Simulation summary

triclinic Ba₂MnCrP₄O₁₄ (P1)
functional: HSE06 hybrid DFT
mean separation ⟨d⟩ between manganese and its 4 closest neighbors: 2.124 Å